PBE+U run on filled skutterudite CeFe4P12 finished: net magnetic moment μ = 0.00 μB/atom